{"formula": "BaSrHgSn", "sg": "No. 129", "case": "temperature: 300, bands: hse06, carriers: holes, doping: 19", "xc": "AMSET without the carriers' screening of phonons (r2SCAN's bands fitted to HSE06's, with spin-orbit coupling)", "ratio of POP to total scattering rate for holes in the pristine crystal at T = 300 K [%]": 91, "hole POP scattering rate at 300 K (undoped crystal) [per ps]": 10.4, "thermoelectric power from AMSET for 10¹⁹ holes/cm³ at 300 K [μV/K]": 272}